Computed values

chalcopyrite ZnGeSb2 [I-42d]; HSE06 with spin-orbit coupling; HSE06 separation of the Weyl nodes closest to the Fermi level: 0.00 Å⁻¹; log10 of the conduction electron concentration in cm⁻³ at room temperature (HSE06): 15.1
tetragonal GeOY [P4/nmm]; HSE06 with spin-orbit coupling; HSE06 separation of the Weyl nodes closest to the Fermi level: 0.00 Å⁻¹; log10 of the conduction electron concentration in cm⁻³ at room temperature (HSE06): 21.8